Simulation summary

| Crystal | Case | Method | Remark | Result |
|---|---|---|---|---|
| a-InGaZnO4 | hydroxyl's O at interstitial H (charge +1) | r2SCAN with a full core hole | such values missed their lab check; a learned potential made the glass; some sites aren't minima in HSE06; some sites include a lasting rearrangement of the glass | defect-induced shift of the O K-edge XANES centroid for the same atom (mean of the 8 sites with 1 In + 1 Ga coordination) 0.95 eV; shift of the centroid of the O K-edge absorption (relative to the same atom without the defect, mean over the 8 sites where it's bonded to 1 In, 1 Ga and 1 Zn) 0.74 eV; defect-induced shift of the O K-edge XANES centroid for the same atom (mean of the 4 sites with 1 In + 1 Zn coordination) 0.73 eV; defect-induced shift of the O K-edge XANES centroid for the same atom (mean of the 11 sites with 1 In + 2 Zn coordination) 0.91 eV |
| a-Ga2O3 | hydroxyl's O at interstitial H (charge +1) | r2SCAN with a full core hole | such values missed their lab check; a learned potential made the glass; some sites include a lasting rearrangement of the glass | average shift in the center of gravity of the O K-edge absorption spectrum relative to the same atom without the defect (16 sites) 0.84 eV; lowest value over 16 sites of the oxygen K-edge X-ray absorption centroid shift, referenced to the same atom without the defect 0.26 eV; defect-induced shift of the O K-edge XAS centroid for the same atom (highest of 16 sites) 1.26 eV; 1σ(ΔE_centroid) for O K-edge absorption over 16 sites 0.28 eV |
| a-InGaO (In:Ga = 1:1) | hydroxyl's O at interstitial H (charge +1) | r2SCAN with half a core hole | such values missed their lab check; a learned potential made the glass; some sites include a lasting rearrangement of the glass | shift of the centroid of the O K-edge absorption (relative to the same atom without the defect, mean over the 3 sites where it's bonded to 3 In) 1.44 eV; defect-induced shift of the O K-edge XANES centroid for the same atom (mean of the 4 sites with 1 In + 1 Ga coordination) 1.62 eV |